DFT results

formula  symmetry  case  theory  substitution energy [eV]
CuAu-ordered CuInS₂  P-4m2  Ge atom occupying a Cu lattice site, 1 in 8  DFT-PBEsol  2.12